Simulation summary

Within r2SCAN+U, monoclinic MnTcO4Cl (C2/m, No. 12) is found to have an E(VB) − E(VB−1) in the spin channel of the valence-band maximum of 0.03 eV. rhombohedral Fe4GaGe3 (R3, No. 146) was studied in DFT (r2SCAN), where its Fe–Ge nearest-neighbor distance equals 2.35 angstrom and its Fe–Ga nearest-neighbor distance equals 2.45 angstrom. La3RhSn2 (Pnma) was studied in DFT (r2SCAN), where its maximum ρλ over the transport axes equals 444 ×10⁻¹⁶ Ω m². K3Lu(BO3)2 (Pnnm) was studied in DFT (r2SCAN), where its electron effective mass equals 0.56 m0. Within r2SCAN+rVV10, tetragonal MgInGaSe4 (I-4, No. 82) is found to have an average partial charge on magnesium by Bader partitioning of 1.64 e, an average partial charge on indium by Bader partitioning of 1.14 e, an average partial charge on gallium by Bader partitioning of 1.08 e and an average partial charge on selenium by Bader partitioning of -0.97 e. monoclinic CaYbBr4 (C2/m, No. 12) was studied in r2SCAN+rVV10, where its cell volume per atom equals 32 Å³/atom. Within r2SCAN+rVV10 shifted to the HSE06 gap, C13H10BrN3 (P21) is found to have a n∞ of 1.90, an electronic dielectric constant of 3.62, a refractive index n (λ = 589 nm) of 1.99, an optical birefringence (λ → ∞) of 0.409, a Δn(589 nm) of 0.486 and an Abbe value of 13. trigonal ordered Ba0.25Sr0.75Mg2 (P3m1, No. 156) was studied in DFT (r2SCAN), where its interband contribution to ε2 at 0.5 eV equals 87, its interband contribution to ε2 at 0.75 eV equals 62, its interband contribution to ε2 at 1 eV equals 45, its interband contribution to ε2 at 1.25 eV equals 26, its interband contribution to ε2 at 1.5 eV equals 16 and its interband contribution to ε2 at 2 eV equals 6.3. Within DFT (r2SCAN), tetragonal SrNi6As2 (P4/mmm, No. 123) is found to have a stiffness matrix element C11 of 207 GPa, a stiffness matrix element C12 of -1.3 GPa, a stiffness matrix element C13 of 80.9 GPa, a stiffness matrix element C33 of 99.2 GPa, a stiffness matrix element C44 of 45.7 GPa and a stiffness matrix element C66 of 2.4 GPa. cubic Sr2YSbO6 (Fm-3m, No. 225) was studied in DFT (r2SCAN), where its average partial charge on strontium by Bader partitioning equals 1.65 e, its average partial charge on yttrium by Bader partitioning equals 2.21 e, its average partial charge on antimony by Bader partitioning equals 3.10 e and its average partial charge on oxygen by Bader partitioning equals -1.43 e. triclinic C17H13ClN2O (P-1, No. 2) was studied in r2SCAN+rVV10, where its formation energy equals 0.0 eV per atom. monoclinic In2UI4Cl2 (C2/m, No. 12) was studied in r2SCAN+rVV10, where its m* of holes at 2° from the c-axis equals 4.5 m0, its hole mass along the b-axis equals 7.9 m0 and its hole effective mass mh* at 2° from the (100) normal equals 38 m0. TaCo3B2 (P6/mmm) was studied in DFT (r2SCAN), where its maximum ρλ over the transport axes equals 22.7 ×10⁻¹⁶ Ω m². Sc3IrAu2 (P4/mmm) was studied in DFT (r2SCAN), where its free-carrier plasma frequency equals 5.05 eV, its rms electron group velocity at EF equals 5.40 ×10⁵ m/s, its ρλ equals 11.2 ×10⁻¹⁶ Ω m², its ωp,min equals 3.90 eV, its highest plasma frequency ωp in any direction equals 5.54 eV and its ρ0λ along the best axis equals 9.63 ×10⁻¹⁶ Ω m². Within DFT (r2SCAN), trigonal Mg6Rh2Cu (P-3m1, No. 164) is found to have an energy width ΔE of the hyperbolic window of 0.00 eV and an average interband dielectric loss factor ε″ over the 800–2500 nm band of 29. Within r2SCAN+rVV10 shifted to the HSE06 gap, monoclinic K2PrSmS4 (P2/m, No. 10) is found to have a n∞ of 2.17, an electronic dielectric constant of 4.73, a refractive index n (λ = 589 nm) of 2.29, an optical birefringence (λ → ∞) of 0.119, a Δn(589 nm) of 0.151 and an Abbe value of 14. dilithium tungstate-IV was studied in r2SCAN shifted to the HSE06 gap, where its direct optical absorption onset E_onset at 1 μm⁻¹ equals 5.37 eV, its calculated blueshift of the absorption onset from the bandgap equals 0.11 eV, its direct optical absorption onset E_onset at 10 μm⁻¹ equals 5.39 eV, its direct absorption coefficient at 589 nm equals 0.00 per μm and its ideal solar cell efficiency η (thickness L = 0.5 μm, direct absorption) equals 0.0 %. orthorhombic Ca2PtO4 (Cmmm, No. 65) was studied in DFT (r2SCAN), where its atomisation energy per atom including spin-orbit effects equals 5.17 eV per atom. orthorhombic Ba2PdAu3 (Pmm2, No. 25) was studied in DFT (r2SCAN), where its average Bader volume per Ba atom equals 26.4 Å3, its average Bader volume per Pd atom equals 26.1 Å3 and its average Bader volume per Au atom equals 29.5 Å3. rhombohedral Na2PbCl6 (sodium hexachloroplumbate(IV)) (R-3, No. 148) was studied in r2SCAN+rVV10, where its electron effective mass equals 2.00 m0. tetragonal LiScOSe (I-4m2, No. 119) was studied in DFT (r2SCAN), where its electron effective mass equals 1.10 m0. tetragonal HfZr2InC (P4/mmm, No. 123) was studied in DFT (r2SCAN), where its formation energy equals -0.6 eV per atom. K4Ce3PuS8 (R-3m) was studied in r2SCAN+rVV10, where its E(VB) − E(VB−1) in the spin channel of the valence-band maximum equals 0.00 eV and its energy offset to the valence-band maximum of the other spin channel equals 0.05 eV. Within DFT (r2SCAN), monoclinic Zn2AlAsO6 (C2/c, No. 15) is found to have an energy offset between the first and second valence bands of 0.00 eV.